DFT results

Na4LiF5 (I4/mmm) by PET-MAD-S 1.6 (machine-learned potential) -> volume per atom 11 Å³ per atom